DFT results

According to a hydrogen-like model (on r²SCAN's band mass), interstitial Al in Ag2CuPSe4 (I-4) (remark: a hydrogen-like estimate) has a donor level below the CBM (HSE06) of 0.01 eV.